Calculated properties

Crystal	Symmetry	Method	CBM energy minus n-type Fermi-level pinning energy [eV]	p-type dopability limit above the valence band edge [eV]
PdPS	Pbcn	the study of doping limits (r2SCAN+rVV10, against HSE06's band edges)	-0.48	-0.16